Calculations on a neutral Se-on-Hg antisite (site 3 of 3) in CdHg6ZnSe8 (P-42m) (32-atom cell) with AM05 yield a calculated occupied-unoccupied gap of 0.000 eV. Calculations on a Ge_I center in orthorhombic caesium iodate (CsIO3) (Pmn2_1, no. 31) (on 1 of 6 sublattice sites) with r²SCAN-L yield a total spin magnetic moment of the cell of 1 μ_B and a maximum local spin moment of 0.297 μ_B. With r²SCAN+rVV10, we obtain for the (100) face of monoclinic Ca4PdIn intermetallic (C2/c, no. 15) (8.5 Å thick) (remark: doubtful: it includes the strain energy of another functional's geometry) an E_surf of 0.70 J m⁻². Calculations on a Sn_Si center in tetragonal HfNi2Si2 (hafnium nickel silicide) (I4/mmm, no. 139) (on 1 of 10 sublattice sites) with DFT-PBEsol yield an energy of substitution of 2.11 eV. With r²SCAN+D3(BJ)-ATM+SOC, we obtain for monoclinic Ag2TeS3 (Cc, no. 9) (remark: doubtful: it includes the strain energy of another functional's geometry) an E_form of -0.13 eV per atom. With r²SCAN+D3(BJ), we obtain for a Se_C center (site 3 of 3) in monoclinic silver(I) tricyanomethanide (AgC4N3) (Cm, no. 8) (on 1 of 16 sublattice sites) a calculated largest eigenvalue gap in the neighborhood of the Fermi level of 1.622 eV and a calculated occupied-unoccupied gap of 1.137 eV. With DFT-PBEsol, we obtain for the (001) face of tetragonal stannous sulfide (SnS) (P4/nmm, no. 129) (5.7 Å thick) a conduction band minimum below the vacuum level of 3.21 eV. Measurements on SnS (Pnma) find an electron affinity of 3.65 eV (single crystal, 300 K, XPS and IPES). With DFT (r2SCAN), we obtain for the (010) face of monoclinic Zn3CdS3Te (Cm, no. 8) (5.9 Å thick) an E_surf of 0.29 J m⁻². Calculations on a Pd_Ni center in tetragonal BaTiNiP2 (barium titanium nickel phosphide) (I-4m2, no. 119) (on 1 of 5 sublattice sites) with DFT (r2SCAN) yield a cell parameter a of 3.962 Å, a lattice parameter c of 13.04 Å, a mean distance between the dopant and its 4 nearest neighbours of 2.501 Å and a volumetric strain based on volume per atom of 1.313 %. With PET-OMat-S (machine-learned potential), we obtain for a neutral Vac_Ca center (14-fold site) in orthorhombic Ca5Zn2Sb (calcium zinc antimonide) (Fmmm, no. 69) (32-atom supercell, referenced to the pure elements) a formation energy of 0.76 eV. Calculations on a neutral H interstitial in MoCoNi2 (I4/mmm) (36-atom cell, from the pure elements) with DFT (r2SCAN) yield a formation energy of 0.10 eV. Calculations on the (100) face of tetragonal Ir3Co intermetallic (I4/mmm, no. 139) (5.6 Å thick) with PET-OMat-S (machine-learned potential) yield an E_surf of 2.80 J m⁻².